First-principles data

crystal  symmetry  case  method  remark  result
CoIr3  I4/mmm  +1% strain applied along the [001] axis  HSE06 hybrid DFT  -  DOS near E_F (about ±0.2 eV) 0.542 states/eV per atom; spin polarization near the Fermi level -15.31 %; maximum site-projected spin moment 2.270 Bohr magnetons
Nb3VAu2  P1  -  PET-MAD-S 1.6 (machine-learned potential)  -  bulk modulus K 160 GPa
CoF6Ga  R-3  in the CrCoF6 lattice  r2SCAN+rVV10  -  maximum site-projected spin moment 3.215 Bohr magnetons
HfTiPt9In  I4/mmm  -  SevenNet-0 (machine-learned potential)  -  mean atomic volume 16.2 Å3/atom
NO3Sr2Ta  Immm  pressurized to 6 GPa  HSE06 hybrid DFT  -  a-axis length 3.957 angstrom; cell parameter along the b axis 4.007 angstrom; lattice constant c 12.48 angstrom; ρ 7.021 g/cm^3; average nearest-neighbor distance 2.115 angstrom; shortest center-to-vertex distance in the Sr coordination polyhedron 2.406 angstrom
AgCuIn2  P-6m2  -  DFT (PBEsol)  -  lowest ω_opt(Γ) (< 0 if imaginary) 53.16 cm-1
Be3Mn4S6Se  R3m  -  PET-OMat-S (machine-learned potential)  without LO-TO splitting  top zone-centre optical mode 590 cm-1
O7V2Y2  Fd-3m  +1.5% isotropic strain within the (111) plane  HSE06 hybrid DFT  -  maximum site-projected spin moment 1.011 Bohr magnetons
NbW5Mo2  P4/mmm  -  r2SCAN meta-GGA  -  mean atomic volume 16.1 Å3/atom
Al3Co2Cu3  Pmmm  -  r2SCAN meta-GGA  doubtful  ΔE_f -0.20 eV/atom
SiV2  I4/mcm  -  DFT-LDA  -  DOS near E_F (about ±0.2 eV) 1.131 states/eV per atom
BiIn9Ni5  P31m  -  DFT (PBEsol)  -  ΔE_f 0.00 eV/atom
ordered Mg0.5Zn0.5S  P1  Cm configuration  HSE06 hybrid DFT  -  computed band-gap energy 3.85 eV
AlCuGaPt  F-43m  -  HSE06 hybrid DFT  -  ΔE_f -0.59 eV/atom
ordered CoSbSe0.25S0.75  R3  in the Ir4Sb4SeS3 lattice  r2SCAN meta-GGA  -  computed band-gap energy 0.72 eV
Pd5Pt2  C2/m  (001)-plane biaxial strain: +2%, cell clamped out of plane  EAM (force field)  -  energy difference ΔE with respect to the unstrained lattice 17.08 meV atom⁻¹; direction-averaged in-plane stress σ_ip (positive for tension) 8.462 GPa